Simulation summary

InAl₂Te₃ (C2/m) / rVV10 / incompressibility 23 GPa
InGaAlAs₃ (Cc) / PBEsol / incompressibility 65 GPa
ScNbO₄ (C2/m) / PBEsol / incompressibility 164 GPa
La2CuC (Immm) / MACE-MPA-0 (machine-learned potential) / incompressibility 44 GPa
HfAlC2 (P4/mmm) / PET-OMAD-S (machine-learned potential) / incompressibility 212 GPa
TiO₂-B / r2SCAN / incompressibility 200 GPa [expt.: TiO2 (rutile, P42/mnm): bulk modulus = 211.5 GPa (adiabatic)]
In₂S₂Se (I4₁md) / PET-MAD-S 1.6 (machine-learned potential) / incompressibility 20 GPa
PtPdAgIn (Pmmm) / HSE06 / incompressibility 148 GPa
SrGaP (P3m1) / PET-OMAD-S (machine-learned potential) / incompressibility 46 GPa
GaBr2I (P-1) / rVV10 / incompressibility 12 GPa
Ti₄NO (P2/m) / PBEsol / incompressibility 193 GPa
Mo2W7 (P-3m1) / EAM (force field) / incompressibility 296 GPa